hexagonal PdPt3 (space group P63/mmc); EAM (force field); bulk modulus 269 GPa
monoclinic Be2Si2As3P (space group Pm); SevenNet-0 (machine-learned potential); bulk modulus 67 GPa